DFT results

At the r2SCAN+rVV10 level, MnSiZr (P4/nmm, No. 129) shows a maximum local magnetic moment of 2.50 μ_B, a net magnetization of 0.00 T, a magnitude of the spin polarisation P at the Fermi energy of 0.0 % and a lowest energy among non-FM spin configurations, referenced to FM of -10 meV per magnetic atom.

At the r2SCAN+D4 level, CH$_3$SI (P2$_1$, No. 4) shows a computed bandgap of 1.91 eV.

At the r2SCAN level, calcium nitride (I4/mmm, No. 139) shows a formation energy per atom of -0.66 eV/atom. In experiments on Ca3N2 (Ia-3), the formation enthalpy is -436 kJ/mol (298 K).

According to r2SCAN, CdK$_2$Sn (Cmcm, No. 63) has a net magnetization of 0.00 Bohr magnetons per atom.

At the r2SCAN level, high-temperature hexagonal cesium copper trichloride (P6$_3$/mmc, No. 194) shows a net magnetization of 0.20 Bohr magnetons per atom.

According to a study of an altermagnet's splitting in HSE06 (with r2SCAN's k-mesh correction), CrF$_2$O$_2$Sc (I4$_1$md, No. 109) (remark: from a coarse k-mesh) has a HSE06-calculated average altermagnetic (AM) splitting of opposite-spin bands of 0.080 eV.

At the r2SCAN+U level, GeMnO$_2$ (C2/c, No. 15) shows a net magnetization of 0.00 Bohr magnetons per atom.

At the PBE level, CsHfKTe$_3$ (Cmcm, No. 63) shows a volumetric mass density of 4.07 g/cm^3, a decomposition energy (negative if stable) of 20 meV/atom and a cohesion energy of 3.49 eV/atom.